{"compound": "monoclinic LaVOTe2", "space_group": "C2/m", "method": "DFT-r2SCAN", "volume [Å³ per atom]": 23.1}
{"compound": "orthorhombic La7Pt2Au2", "space_group": "Imm2", "method": "DFT-r2SCAN", "electrons per atom (filled shells, La 5d)": 2.2, "band centre from the Fermi level (filled shells, La 5d) [eV]": -1.73, "electrons per atom (filled shells, La 4f)": 0.1, "band centre from the Fermi level (filled shells, La 4f) [eV]": -1.89, "electrons per atom (filled shells, Pt 5d)": 8.9, "band centre from the Fermi level (filled shells, Pt 5d) [eV]": -3.54}